lithium manganese oxide Li$_{14}$Mn$_{2}$O$_{9}$ in P$\bar{3}$, trigonal; PBEsol+DMFT; largest lasting moment of a d shell in the paramagnet: 4.759 μB; largest instantaneous moment of a d shell: 4.784 μB